1. monoclinic Rb4SiO4 (C2/c): DFT (r2SCAN) m_e* (7° from [001]) 0.48 m₀, electron mass transverse to that direction 0.46 m₀
2. Sr3N2 (R-3): hybrid DFT (HSE06) calculated electronic band gap 0.39 eV
3. orthorhombic MgB (Fmmm): DFT (r2SCAN) Re(ε) at 633 nm -11, ε_2 at 633 nm 6.9
4. BaYCuSe3 (Cmcm): r2SCAN+rVV10 mean Bader basin volume V_Bader of Ba 26.5 Å³, mean Bader basin volume V_Bader of Y 14.8 Å³, mean Bader basin volume V_Bader of Cu 14.6 Å³, mean Bader basin volume V_Bader of Se 32.3 Å³